DFT results

## Zr2S3Se, P substituting for S (site 1 of 3) in a sheet, 1 in 18
optPBE-vdW results
remark: doubtful: it includes the strain energy of another functional's geometry
ΔE_sub: 2.6 eV

## LaIrSiN (P4/nmm, tetragonal)
vdW-DF-cx results
DOS near EF (about ±0.4 eV): 0.334 states/eV per atom

## MnPt2Cu6(100) surface (C2/m, monoclinic), slab thickness = 10.5 Å
hybrid DFT (HSE06) results
remark: not the ground state
calculated energy band gap: 0.0 eV

## SrPtZn (P-6m2, hexagonal)
MACE-MPA-0 (machine-learned potential) results
c44: 24.32 GPa
Poisson's ratio (Hill): 0.322
longitudinal sound velocity vl (polycrystalline): 3.274 km s⁻¹
transverse elastic wave velocity in the polycrystal: 1.677 km s⁻¹
Debye temperature (elastic): 193.2 K